Simulation summary

Formula  Case  Theory  Remark  Calculated bandgap shift upon doping, measured between the host-like band edges [eV]
Si-doped InP (F-43m, 7.3×10²⁰ cm⁻³, 3.7% of P sites substituted)  periodically repeated neutral impurity, at the pure host's r2SCAN+rVV10 lattice constants, SOC not included  r²SCAN  the same calculation in HSE06 missed its lab check  -0.110
2H-MoTe2 (P63/mmc) containing 1.6×10²¹ cm⁻³ substitutional Nb_Mo defects (12.5% of Mo sites)  bulk layered compound, periodic impurities in the neutral charge state, lattice vectors from r2SCAN+rVV10 before doping, SOC off  LAK on r²SCAN+rVV10 geometries  the same calculation in HSE06 missed its lab check  -0.063
P-doped 2H-MoSe2 (P63/mmc) with 1.56% of Se sites substituted (5.0×10²⁰ cm⁻³)  bulk layered compound, periodic impurities in the neutral charge state, lattice vectors from r2SCAN+rVV10 before doping, SOC off  TASK on r²SCAN+rVV10 geometries  the same calculation in HSE06 missed its lab check  -0.071
Si (Fd-3m) doped with 1.56 at.% substitutional C (7.7×10²⁰ cm⁻³)  periodically repeated neutral dopants, lattice constants fixed at the undoped r2SCAN values, no SOC  r²SCAN  the same calculation in HSE06 missed its lab check  -0.005
InGaZnO4 (space group R3m) doped with 1.4×10²¹ cm⁻³ H on 2.78% of the O sites  crystal with Ga and Zn in separate layers, periodic array of neutral dopants, site beside 1 Ga and 3 Zn, at the undoped r2SCAN lattice, site symmetry m, no spin-orbit coupling  r²SCAN  the same calculation in HSE06 missed its lab check  0.309
β-Ga2O3 (C2/m) with Sc on 1.67% of the Ga sites (6.3×10²⁰ cm⁻³)  periodic array of neutral dopants, site beside 6 O, at the undoped r2SCAN lattice, no spin-orbit coupling  TASK on r²SCAN geometries  the same calculation in HSE06 missed its lab check  0.065
InGaZnO4 (space group R3m) doped with 1.4×10²¹ cm⁻³ Hf on 11.1% of the Ga sites  ordered uncharged dopants in a crystal with separate gallium and zinc layers, r2SCAN-optimized lattice of the undoped material, spin-orbit effects ignored  r²SCAN  the same calculation in HSE06 missed its lab check  0.094
As-doped 2H-WSe2 (P63/mmc) with 2.08% of Se sites substituted (6.7×10²⁰ cm⁻³)  bulk layered compound, periodic impurities in the neutral charge state, lattice vectors from r2SCAN+rVV10 before doping, SOC off  HSE06 on r²SCAN+rVV10 geometries  this method missed its lab check  -0.091
InGaZnO4 (space group R3m) doped with 1.4×10²¹ cm⁻³ Ge on 11.1% of the Zn sites  ordered uncharged dopants in a crystal with separate gallium and zinc layers, r2SCAN-optimized lattice of the undoped material, spin-orbit effects ignored  r²SCAN  the same calculation in HSE06 missed its lab check  -0.026
B-substituted ZnO (P63mc, Zn-site dopant fraction 6.25%, dopant concentration 2.6×10²¹ cm⁻³)  periodically repeated neutral dopants, lattice constants fixed at the undoped r2SCAN values, no SOC  HSE06 on r²SCAN geometries  this method missed its lab check  -0.424
Ge (Fd-3m) doped with 1.85 at.% substitutional Sn (8.1×10²⁰ cm⁻³)  neutral dopants arranged periodically, fixed undoped r2SCAN cell, without spin-orbit interaction, Ec evaluated at L  TASK on r²SCAN geometries  the same calculation in HSE06 missed its lab check; other states lie between the host-like edges; the band edge that is followed isn't the host's outermost in this method  -0.012
SiGe (F-43m) at 6.25% B occupancy of the Si site (1.5×10²¹ B atoms per cm³)  long-range-ordered alloy, regularly spaced neutral dopants, constrained to the pristine r2SCAN cell, no SO coupling  r²SCAN  the same calculation in HSE06 missed its lab check  -0.020
Si (Fd-3m) with Te on 0.781% of the Si sites (3.9×10²⁰ cm⁻³)  periodic array of neutral dopants, at the undoped r2SCAN lattice, no spin-orbit coupling  r²SCAN  the same calculation in HSE06 missed its lab check  -0.068
Si3Ge in the P-4m2 structure with 12.5% C occupancy of the Ge sublattice (1.5×10²¹ cm⁻³)  long-range-ordered alloy, regularly spaced neutral dopants, constrained to the pristine r2SCAN cell, no SO coupling  HSE06 on r²SCAN geometries  this method missed its lab check  0.011
InAs (F-43m) at 6.25% Sc occupancy of the In site (1.1×10²¹ Sc atoms per cm³)  periodically repeated neutral impurity, at the pure host's r2SCAN+rVV10 lattice constants, SOC not included  TASK on r²SCAN geometries  the same calculation in HSE06 missed its lab check  0.382
Cd-doped InAs (F-43m, 6.6×10²⁰ cm⁻³, 3.7% of In sites substituted)  periodically repeated neutral impurity, at the pure host's r2SCAN+rVV10 lattice constants, SOC not included  LAK on r²SCAN geometries  the same calculation in HSE06 missed its lab check  -0.024
heavily tantalum-doped SnO2 (P42/mnm) with 3.12% tin-site substitution (8.6×10²⁰ cm⁻³)  periodically repeated neutral dopants, lattice constants fixed at the undoped r2SCAN values, no SOC  r²SCAN  the same calculation in HSE06 missed its lab check  0.086
InGaZnO4 (space group R3m) doped with 1.4×10²¹ cm⁻³ Nb on 11.1% of the In sites  Ga/Zn layer-ordered crystal, periodic neutral dopants on Cs sites, pristine r2SCAN cell, no SOC  r²SCAN  the same calculation in HSE06 missed its lab check; another form is close in energy, and other methods may prefer it  0.025
InGaZnO4 (space group R3m) with 6.25% Al substitution on the In sublattice (7.7×10²⁰ cm⁻³)  ordered uncharged dopants in a crystal with separate gallium and zinc layers, r2SCAN-optimized lattice of the undoped material, spin-orbit effects ignored  LAK on r²SCAN geometries  the same calculation in HSE06 missed its lab check  0.001
C-doped SiGe (F-43m, 8.7×10²⁰ cm⁻³, 3.7% of Ge sites substituted)  long-range-ordered alloy, regularly spaced neutral dopants, constrained to the pristine r2SCAN cell, no SO coupling  TASK on r²SCAN geometries  the same calculation in HSE06 missed its lab check; other states lie between the host-like edges  -0.073
3C-SiC (space group F-43m) with 1.56% of the Si atoms replaced by Te (7.6×10²⁰ cm⁻³)  periodically repeated neutral dopants, lattice constants fixed at the undoped r2SCAN values, no SOC  r²SCAN  the same calculation in HSE06 missed its lab check  -0.084
P-doped SiGe (F-43m, 3.7×10²⁰ cm⁻³, 1.56% of Ge sites substituted)  long-range-ordered alloy, regularly spaced neutral dopants, constrained to the pristine r2SCAN cell, no SO coupling  HSE06 on r²SCAN geometries  this method missed its lab check  -0.026